Computed values

KZn4P3 [R-3m] / DFT (PBE) / density: 3.99 g/cm³ / cohesive energy: 2.29 eV/atom
NaFeS2 [Pna21] / r2SCAN meta-GGA / calculated band gap: 1.30 eV
InAlO3 [C2/m] / HSE06 hybrid DFT / calculated least direct gap: 4.45 eV
LiRuO3 [R-3] / r2SCAN meta-GGA / density: 4.91 g/cm³ / energy above competing phases: 14 meV/atom / cohesive energy: 4.73 eV/atom
KMn2SbSe [I4mm] / r2SCAN+rVV10 / formation energy: -0.75 eV per atom
La3SbSe3 [P4/nmm] / r2SCAN+rVV10 / formation energy: -2.06 eV per atom
ZrVH4 [P4/mmm] / r2SCAN meta-GGA / largest atomic moment: 1.43 μB / magnetisation: 0.47 T / size of the spin polarisation at Fermi level: 1 % / lead of parallel spins over the best other order: 83 meV per magnetic atom
lithium perchlorate [R-3] / r2SCAN+rVV10 / exfoliation energy: 9.2 meV/Å²
Rb3AuBr2 [I4/mmm] / r2SCAN meta-GGA / density: 4.06 g/cm³ / energy above competing phases: 21 meV/atom / cohesive energy: 2.79 eV/atom
U3SnN [Pm-3m] / r2SCAN meta-GGA / volume: 22.6 Å³ per atom
Ni5Al3 [Im-3m] / r2SCAN meta-GGA / volume: 11.3 Å³ per atom
EuMgAg [Pnma] / DFT (PBE) / bulk modulus: 37 GPa
Ni12H [P-3m1] / r2SCAN meta-GGA / density: 9.12 g/cm³ / energy above competing phases: 20 meV/atom / cohesive energy: 4.46 eV/atom / states at Fermi level: 1.30 per eV per atom
Lu3Ni2TaO9 [Pna21] / r2SCAN+U / formation energy: -3.05 eV per atom
Sr3V2W2O12 [P4/mmm] / the learned potential PET-OMATPES, at its own relaxed structure and not DFT's / volume in a learned potential, at its own relaxed structure: 12.25 Å³ per atom / formation energy in a learned potential, at its own relaxed structures: -2.804 eV per atom / energy above rivals in a learned potential, at its own relaxed structures: 37 meV per atom
carbon [P6/mmm] / r2SCAN+D3 / magnetic moment: 0.00 μB per atom